GGA-PBE predicts that Ge3Si3N8 (space group P-6) (+1.5% biaxial strain in the (0001) plane) has a strain normal to the (0001) plane of -0.558 %. GGA-PBE gives CaCd2As2 (space group #164) (-1% (0001) biaxial strain) a strain normal to the (0001) plane of 0.691 %. GGA-PBEsol gives MnZnO3 (space group #155) (+3% (0001) biaxial strain) a strain normal to the (0001) plane of -2.790 %. GGA-PBEsol predicts that ordered Si0.5Ge0.125Sn0.375 (space group #160) (+0.8% (0001) biaxial strain) has a strain normal to the (0001) plane of -0.402 %.